r2SCAN+rVV10 gives the reaction O-Ti(OEt)3* + H → O-Ti(OEt)2* + EtOH (ligand's removal by a hydrogen atom; following O-H* + Ti(OEt)4 → O-Ti(OEt)3* + EtOH; the grafted Ti is bonded to one O of the surface) on hydroxylated α-cristobalite SiO2(101) (single silanols, 4.9 OH/nm²) (simulation box cross-sectional area: 1.63 nm2) a slab HOMO energy vs. vacuum before reaction of -6.82 eV, an energy of the slab's lowest unoccupied state relative to the vacuum level before reaction of -2.28 eV and a Δμ_z per cell at the TS relative to the surface before reaction (z along the outward normal) of -0.08 e Å.

r2SCAN+rVV10 gives the reaction Al-N-H* + BCl3 → Al-N-BCl2* + HCl (next cycle's ligand exchange; following N-H* + AlMe3 → N-AlMe2* + CH4 and then N-AlMe2* + NH3 → N-AlMe(NH2)* + CH4 and then N-AlMe(NH2)* + NH3 → N-Al(NH2)2* + CH4; the grafted Al is bonded to one N and two NH2 of the surface) on β-Si3N4(0001) with 6.0 NH2 and 6.0 NH per nm² (1.50 nm² cell) a slab HOMO energy vs. vacuum before reaction of -4.43 eV, an energy of the slab's lowest unoccupied state relative to the vacuum level before reaction of -0.80 eV and a Δμ_z per cell at the TS relative to the surface before reaction (z along the outward normal) of -1.54 e Å.

r2SCAN+rVV10 predicts that the reaction C2H2(g) → C2H2* (addition to dangling bonds; one C atom bonds to each site) at the two atoms of one dimer (bare Si and bare Si) on silicon (001)-2x1 passivated with chlorine except at the sites involved (simulation box cross-sectional area: 2.36 nm2) (remark: its k-points omit Γ, so the gap may be too wide) has a slab HOMO energy vs. vacuum before reaction of -6.06 eV and an energy of the slab's lowest unoccupied state relative to the vacuum level before reaction of -4.90 eV.

r2SCAN+rVV10 gives the etch step (*Ge)SiH3 + H2O(g) → *GeH + SiH3(OH)(g) (H2O breaking the last Si-Ge back bond) on H-terminated Ge(111) (one H per surface Ge atom) (simulation box with 1.25 nm² in-plane area) (remark: its k-points omit Γ, so the gap may be too wide) a slab HOMO energy vs. vacuum before the reaction step of -4.67 eV, a slab LUMO energy vs. vacuum before the reaction step of -3.19 eV and a slab HOMO energy vs. vacuum after reaction, with any gas-phase product removed of -4.69 eV.